DFT results

Formula & Space group & System & Theory & Remark & Result \\
\hline
adsorbate-free Mo(110) surface & - & ordered monolayer of the phosphonic acid C4H11O3P (R-PO(OH)2 → RPO3H* + ½ H2, R = butyl), grafting density 4.09 molecules/nm², 2 per simulation cell & r²SCAN+rVV10 on rev-vdW-DF2 geometries & this kind of calculation missed its lab check; such changes were mostly too negative & WF shift vs. uncoated substrate -2.70 eV \\
amorphous InGaZnO4 (cooled at 3 K/ps) & - & O atom (bonded to 2 In and 2 Ga; 3.24 Å from the defect) at an O vacancy (charge +2; the missing O was bonded to 3 In; nearest metals In at 2.2 Å, In at 2.3 Å, In at 2.4 Å, Zn at 2.8 Å and Ga at 3.4 Å) & LAK on r²SCAN geometries & such values missed their lab check; a learned potential made the glass; includes a lasting rearrangement of the glass & C_Q(¹⁷O) -1.86 MHz \\
α-cristobalite SiO$_{2}$(101) surface with 4.9 single silanol groups per nm² & - & O atom (in Cl2OV; bonded to V; accepting an H bond from O) of the adsorbed product of the step O-H* + VOCl3 → O-VOCl2* + HCl, adsorbate coverage of 0.61 per nm² & r²SCAN on r²SCAN+rVV10 geometries & the product may have lower forms & atoms-in-molecules (AIM) charge on O in the ground state -0.73 e; Bader charge on O in the core-hole state, including the charge of the hole -0.48 e; Bader electron gain ΔN of the adsorbate in response to core ionization (overestimates the transferred charge) 0.27 \\
elementary step CHC(O)CHCC(C)CC* + * → CCC(C)CCHC(C)O* + H* on Ru(10-11) & - & - & rev-vdW-DF2 & - & breaking C-H bond distance at the TS 1.39 Å; abs(ν$_{imag}$) at the TS, rigid slab 381 cm-1; net Bader charge on the adsorbate in the activated complex -2.04 e; zero-point vibrational energy correction to the forward reaction barrier -0.17 eV \\
O$_{2}$ adsorbed on an amorphous Si$_{2}$N$_{2}$O surface terminated with 1.7 NH$_{2}$, 3.4 OH and 3.4 NH groups per nm² & - & molecular adsorption, coverage 0.85 nm⁻² & r²SCAN+rVV10 & one small patch, and a learned potential made the glass; the surface is metastable, as it has a lower form; at best metastable, as a reacted form is lower in r2SCAN+rVV10 & surface preparation energy (distortion to the adsorption geometry) 0.00 eV; adsorbate deformation energy 0.00 eV; ΔE$_{int}$ of the deformed adsorbate and slab -0.18 eV; nonlocal correlation contribution to the adsorption energy (dispersion) -0.11 eV; ΔZPVE upon adsorption 0.02 eV; top harmonic vibrational wavenumber of the adsorbate 1621 cm-1 \\
AlCl3 adsorbed on β-Si3N4(0001) with 6.0 Si-H and 6.0 NH per nm² & - & coverage 0.67 per nm², intact & r²SCAN+rVV10 & - & adsorbate net charge from Bader analysis 0.00 e; adsorption-induced vacuum level shift 1.15 eV \\
Si(100)-(2×1), with one Cl on each dimer atom & - & C atom (in C3H6O2; bonded to 3 H and C) of reacted EtCOOH (inserted into a surface Si-Si bond), coverage 0.85 per nm² & PBEsol ΔSCF on r²SCAN+rVV10 geometries & not checked against measurements; other products may be lower & core-level C 1s binding-energy shift (relative to C bonded to 3 H and C in gaseous EtCOOH) -0.75 eV \\
monoclinic hafnium(IV) oxide & - & $\mathrm{C_{Hf}}$ defect, charge state -4, off-site C (interstitial–vacancy-like), free-carrier scattering neglected, directionally averaged & r²SCAN + T-matrix and Boltzmann transport & this method missed its lab check on dopants that give free carriers; the defect's scattering is probably a little low; the host's anharmonic force constants fit less well than usual & defect density threshold for 10% suppression of κ$_{ph}$ at room temperature 1.6e+19 cm^-3; defect density threshold for 50% suppression of κ$_{ph}$ at room temperature 2.3e+20 cm^-3 \\
VSi2 & P6222 & Ge on V's site & PBEsol + defect scattering theory & not checked against measurements; only the initial slope, as a whole at.% may add far less & Tr(Δρ$_{0}$)/(3c) (c → 0) 65.2 μΩ cm per at.% \\
alpha-Al2O3 & R-3c & interstitial C, net spin 1 μB at charge +3 and 0 μB at charge +2 & r²SCAN + one-dimensional multiphonon theory with HSE06 coupling & the same atoms are lower as another defect; the repulsion is overstated; such values missed their lab check badly, and real capture can be far faster & direct MPE hole capture cross section at room temperature (initial charge +2) 1.4e-20 cm² \\
CoSi$_{2}$ (cobalt disilicide) & Fm-3m, No. 225 & slip along [100] on the (001) plane, cut between adjacent atomic planes with a spacing of 1.33 Å & PBEsol on r²SCAN geometries & not checked against measurements & unstable SFE with out-of-plane relaxation only 2000 mJ/m² \\